DFT results

| crystal | symmetry | system | functional | remark | result |
|---|---|---|---|---|---|
| the gas-phase dissociative ionization e⁻ + BBr3(thf) → BBr3⁺ + THF + 2 e⁻ | - | thf: tetrahydrofuran | B2GP-PLYP-D3(BJ)//ωB97X-D3(BJ) | not checked against measurements | Eth (thermochemical, 0 K) 11.18 eV |
| HBr-induced splitting of TaO(OH)2-OTaO(OH)2 (Ta2O5 model cluster) at its Ta–O bond under aqueous conditions | - | 3 extra explicit H2O, [preassociated etchant] = 1 M, via initial coordination of the entering group to the metal | ωB97M-V/SMD//B3LYP-D4 | this method missed its lab check; the metal has fewer neighbors than in many solids, so may react far more easily than its film; the metal may hold too few waters; ωB97M-V's barriers on metals are below measured ones; forms with a further bridge, which can be much lower, were left out | in vacuo electronic energy contribution to the free energy of activation at 25 °C 95.7 kJ/mol; continuum solvation component of the Gibbs free energy barrier at 25 °C -39.7 kJ/mol; ZPE contribution to ΔG‡ at 25 °C 1.8 kJ/mol; thermal enthalpy contribution to ΔG‡ at 25 °C -3.4 kJ/mol; −TΔS contribution to ΔG‡ at 25 °C 6.4 kJ/mol |
| hafnium metal (Hf) | P6_3/mmc, hexagonal | interstitial O (O_i) diffusion, approximately isotropic, value for the fastest direction, O2 gas at 1 bar, hypothetical dilute solid solution with no compound phases | RPBE + harmonic transition-state theory on rescaled r²SCAN geometries and vibrations | the same calculation in r2SCAN missed its lab check on diffusivities; beyond the dilute limit, so only a formal value | log₁₀[Φ/(atoms m⁻¹ s⁻¹)] at 100 °C 59.6; log₁₀[Φ/(atoms m⁻¹ s⁻¹)] at 400 °C 41.0; log₁₀[Φ/(atoms m⁻¹ s⁻¹)] at 800 °C 32.5 |
| AlMe2Cl adsorbed on Si(111), with one CH3 on each top Si atom | - | coverage 0.87 per nm², intact | RPBE-D3//r²SCAN+rVV10 | not checked against measurements; counts from the monomer, though the vapour can be largely dimers | adsorption energy, defined as E(adsorbate/surface) − E(surface) − E(free adsorbate) -0.42 eV |
| Ti(CH3)(NH2)Cl3* → Ti(CH3)Cl3* + NH2* on N/Ti-terminated TiN(100) | - | - | harmonic transition-state theory on RPBE//rev-vdW-DF2 | - | decadic logarithm of the forward rate coefficient in s⁻¹ at 200 °C -0.1; decadic logarithm of the forward rate coefficient in s⁻¹ at 300 °C 2.1; decadic logarithm of the forward rate coefficient in s⁻¹ at 400 °C 3.6; lg(k_rev/s⁻¹) at 300 °C, site-normalised, unit coverages 3.9 |
| substitutional Zn at a lattice site 2.0 Å below the ferromagnetic Ni(111) surface | - | - | r²SCAN+rVV10 on rescaled rev-vdW-DF2 geometries | the same calculation in rev-vdW-DF2 missed its lab check on pure metals | substitution energy of Zn for Ni relative to solid Zn and ferromagnetic bulk Ni -0.46 eV; ΔE_seg (this site minus the equivalent site at 4.0 Å depth) -0.11 eV |
| ZnO:Sc (P63mc, [Sc] = 2.6×10²¹ cm⁻³, 6.25% of Zn sites) | - | neutral dopants arranged periodically, fixed undoped r2SCAN cell, without spin-orbit interaction | LAK on r²SCAN geometries | not checked against measurements | doping shift ΔEv of the lowest-energy component of the split VB edge -0.601 eV; SW of the lowest VBM sublevel 9 %; dopant-induced energy shift of the second-lowest-lying state split from the valence-band edge -0.015 eV; spectral weight of the second-lowest VBM-derived level 75 % |
| adsorbate-free GaAs(110) | - | reaction Mg (adatom) + Ga (top layer) → Mg (top layer) + Ga (adatom) (an adatom's exchange into the top layer), 1.35 nm² slab cell | RPBE//r²SCAN+rVV10 | not checked against measurements | Ea 1.00 eV; reverse activation energy 0.87 eV |
| clean Ru(0001) | - | reaction [C4H9S]* + AlMe2(OiPr) → Me* + [C4H9S]AlMe(OiPr) (AlMe2(OiPr) = isopropoxodimethylaluminium) at a full inhibitor layer of butanethiol (bound by BuSH → C4H9S* + ½ H2; 5.7 per nm²), lateral cell area: 1.57 nm² | rev-vdW-DF2//r²SCAN+rVV10 | not checked against measurements; from a constrained structure, not a true saddle | transition-state energy relative to the separated reactants 2.06 eV; surface reaction barrier starting from the adsorbed state 2.44 eV |
| beta-trisilicon tetranitride | - | Al–C complex (Al_Si–C_N), charge +1, spin 1/2, on the N site with 3 Si at a mean 1.73 Å, about C1 symmetry, nucleus: Al with 3 N at 1.78 to 1.79 Å and 1 C at 2.26 Å, part of the defect, 2.26 Å from the atom with the most spin | DD-PBE0 on HSE06 geometries | - | ²⁷Al quadrupolar coupling constant 22.4 MHz; Voronoi spin population of the atom 0.065 electrons |
| amorphous indium gallium zinc oxide with an atomic ratio of In:Ga:Zn = 4:2:3 | - | In atom (bonded to 6 O; 2.50 Å from the defect) at interstitial H (charge -1; as a hydroxyl; nearest metals In at 2.4 Å, In at 2.5 Å, Ga at 2.9 Å, Ga at 2.9 Å and In at 3.1 Å) | LAK on r²SCAN geometries | such values missed their lab check, which had only other elements; a learned potential made the glass; it may ionize in a larger cell; metals trap two of the electrons, and in HSE06 such forms are almost never as stable as charge +1; includes a lasting rearrangement of the glass | quadrupole coupling constant C_Q of ¹¹⁵In 181 MHz |
| isolated system of one neutral krypton atom and one neutral cadmium atom | - | lowest-energy state found, zero impact parameter, as a function of c.m. collision energy | scalar-relativistic Hartree-Fock | not checked against measurements | distance of closest approach at 1000 eV 0.672 Å; distance of closest approach at 3000 eV 0.4737 Å |
| isolated system of one neutral iridium atom and one neutral bismuth atom | - | lowest-energy electronic solution found, classical scattering integral over the repulsive part of the pair potential, energy as ECM | scalar-relativistic Hartree-Fock | not checked against measurements | momentum-transfer cross section at 100 eV 6.24 Å²; momentum-transfer cross section at 300 eV 4.12 Å²; momentum-transfer cross section at 1000 eV 2.42 Å²; momentum-transfer cross section at 3000 eV 1.39 Å² |
| interstitial F at the (011) twin boundary in MnP-type NiSi | - | 3.01 solute atoms per nm² | LAK + Landauer transport | the same calculation in r2SCAN missed its lab check on pure metals' clean boundaries; may not be converged | solute-induced increase in specific grain boundary resistance 1.24 fΩ m²; areal resistance 3.12 fΩ m²; electron reflection coefficient R (mean) 63.6 %; areal Landauer conductance 0.2037 ×10¹⁵ S/m² |
| hydroxylated α-Al2O3(1-102), with 4.1 terminal OH and 4.1 bridging OH per nm² | - | etch step *Al + *OH + HBr(g) → *Al-Br + H2O(g) (HBr turning OH into H2O), lateral cell area of 1.22 nm² | ωB97M-V//r²SCAN+rVV10 | not checked against measurements; a better way to the gas may need less | desorption energy (E_des) of the gas-phase product 1.52 eV |
| gas-phase dissociative ionization e⁻ + SnCl3(NHMe) → SnCl3 + NHMe⁺ (rearranged) + 2 e⁻ | - | - | B2GP-PLYP-D3(BJ)//ωB97X-D3(BJ) | not checked against measurements | Eth (thermochemical, 0 K) 8.70 eV |
| gas-phase dissociative ionization e⁻ + SiH3(SiMe3) → SiH3⁺ + SiMe3 + 2 e⁻ | - | - | PBE0-D3(BJ)//ωB97X-D3(BJ) | not checked against measurements | Eth (thermochemical, 0 K) 11.47 eV |
| amorphous In-Ga oxide (In:Ga = 3:1) | - | In atom (bonded to 6 O at 2.07 to 2.65 Å), defect-free, quenched sample 1 | LAK on r²SCAN geometries | such values missed their lab check, which had only other elements; a learned potential made the glass | quadrupole coupling constant C_Q of ¹¹⁵In -222 MHz |
| amorphous In-Ga-Zn oxide (In:Ga:Zn = 1:3:2) | - | O atom (bonded to 1 In, 1 Ga and 1 Zn; to 1 In, 1 Ga and 2 Zn without the defect; 2.56 Å from the defect) at an O vacancy (charge 0; the missing O was bonded to 2 In, 1 Ga and 1 Zn; nearest metals In at 1.8 Å, In at 1.9 Å, Ga at 2.2 Å, Zn at 2.5 Å and Ga at 3.6 Å) | HSE06 on r²SCAN geometries | such values missed their lab check; a learned potential made the glass | ¹⁷O QCC (C_Q) 3.53 MHz |
| gaseous WF2Cl | - | name: chlorodifluorotungsten | B2GP-PLYP-D3(BJ)//ωB97X-D3(BJ) | not checked against measurements; a ground state's spin is unsure | adiabatic ionization energy 8.33 eV |
| HfF4(100) with one added HfF4 unit | - | reaction Hf(hfac)3* + F* + Hhfac(g) → Hf(hfac)4* + HF(g) at the added Hf atom (originally bonded to 6 F), 1.52 nm² cell | RPBE//r²SCAN+rVV10 | not checked against measurements; a state may be metastable; crowded by its periodic images | reaction energy of the ligand uptake step 0.48 eV |
| LaPd | Cmcm, orthorhombic | - | r²SCAN + spin-orbit coupling | not checked against measurements | G/A (ballistic) across (001) 0.716 ×10¹⁵ S/m²; G/A (ballistic) across (100) 0.547 ×10¹⁵ S/m²; G/A (ballistic) across (010) 0.497 ×10¹⁵ S/m²; G/A (ballistic) across (110) 0.559 ×10¹⁵ S/m²; G/A (ballistic) across (101) 0.669 ×10¹⁵ S/m²; G/A (ballistic) across (011) 0.682 ×10¹⁵ S/m² |
| amorphous Si30B8O72 (borosilicate glass, 4 B : 15 Si) | - | reaction B-O + H2O → B-OH + H-O of one molecule with one B-O bond, at one 1.36 Å bond chosen for a low-energy saddle point, where the B under attack has 3 O neighbours and the leaving O has 1 B and 1 Si, its other bond lying at 141° to this one | PBE0-D3(BJ) on r²SCAN+rVV10 geometries | barely checked against measurements; the glass is a bond-switching model; probably about 0.2 eV too low, to judge by coupled cluster on molecules | transition state energy ETS (referenced to the free gas and pristine glass) 0.38 eV; activation energy relative to the molecule's lowest-energy state next to the bond 0.88 eV |
| Mg2Ni3P | R-3m | - | RPBE | not checked against measurements | a-axis Drude plasma energy squared 12.6 eV²; c-axis Drude plasma energy squared 44.2 eV² |